Calculations on the gas-phase dissociation SiH2MeCl⁻ → SiH2Cl⁻ + CH3 with ωB97M-V//ωB97X-D3(BJ) (remark: not checked against measurements; the ion is at best metastable) yield a dissociation energy at 0 K of 1.42 eV.